Simulation summary

Within DFT-LDA, GaB3As4 (P-43m, #215) is found to have a mixing energy relative to GaAs and BAs in the F-43m structure of 183.4 meV atom⁻¹.
Within PBE+D4, GaBAs2 (P-4m2, #115) (remark: doubtful: the cell and its end members may not have kept one structure) is found to have a mixing energy relative to GaAs and BAs in the F-43m structure of 185.2 meV atom⁻¹.